Simulation summary

PBEsol on r2SCAN geometries gives the fluorine recoil atom in AlF3 (α-AlF3, 2 Al neighbours, 176-atom supercell at 0 K, PKA direction ≈3° from [11-20], 39° from the closest bond direction, impact parameter 0.2 Å with the F atom 4.8 Å ahead, single trajectory at E_PKA = 22.6 eV) (remark: not checked against measurements) an energy stored in the relaxed damage of 5.31 eV. PBEsol on r2SCAN geometries gives a recoiling Ga atom in InGaAs2 (CuAu-ordered zinc blende structure, bonded to 4 As, 144-atom cell at 0 K, kicked about 3° off [-1-1-1], 68° from pointing at a bonded neighbour, on a line that passes 2.2 Å from the In atom 3.5 Å ahead, one trajectory after a recoil of 7.57 eV) (remark: not checked against measurements) an energy stored in the relaxed damage of 3.92 eV. r2SCAN molecular dynamics predicts that a recoiling O atom in HfO2 (monoclinic baddeleyite structure, axes a < b < c, β = 99°, bonded to 3 Hf, 192-atom cell at 0 K, kicked along [0.56 1 0.7], 55° from pointing at a bonded neighbour, on a line that passes 0.8 Å from the O atom 2.7 Å ahead) (remark: not checked against measurements) has an energy stored in the relaxed damage (after a recoil of 35.7 eV) of 4.93 eV.